Simulation summary

At the hybrid DFT (HSE06) level, LuMoO4 (space group P2/c) shows a formation energy of -2.70 eV per atom.

According to r2SCAN+rVV10, KZnAs (space group P-6m2) has a formation energy of -0.58 eV per atom.

According to DFT (r2SCAN), Zr2Pd (space group Cmcm) has a formation energy of -0.39 eV per atom.

According to r2SCAN+rVV10, Zr4TaN4 (space group I4/m) has a formation energy of -1.74 eV per atom.

According to DFT (r2SCAN), Al2CS (space group R-3m) has a formation energy of -0.72 eV per atom.

According to DFT (r2SCAN), Zn2InCr3S8 (space group R-3m) has a formation energy of -0.99 eV per atom.

According to DFT-LDA, TiOF (space group P4/mmm) has a formation energy of -3.45 eV per atom.

According to r2SCAN+rVV10, ZnBeO2 (space group I-42d) has a formation energy of -2.31 eV per atom.

According to r2SCAN+D4, Sb4TeS2 (space group R-3m) has a formation energy of -0.09 eV per atom.

At the r2SCAN+U level, Ni4TiGeO8 (space group Immm) shows a formation energy of -1.76 eV per atom.

At the r2SCAN+rVV10 level, uzonite (As4S5) shows a formation energy of -0.16 eV per atom.

According to r2SCAN+rVV10, YSF (space group P63/mmc) has a formation energy of -3.33 eV per atom.

At the DFT (r2SCAN) level, W2C (space group I4/mcm) shows a formation energy of 0.42 eV per atom. In the lab, W2C (phase not stated) shows a formation enthalpy of -6.3 kcal/mol (298 K, combustion calorimetry).

According to DFT (r2SCAN), Ti5In2Sb (space group I4/mcm) has a formation energy of -0.26 eV per atom.

At the DFT (r2SCAN) level, Sc2Zr2Co2In5 (space group P2/m) shows a formation energy of -0.43 eV per atom.

According to DFT (r2SCAN), TiW3 (space group Immm) has a formation energy of -0.06 eV per atom.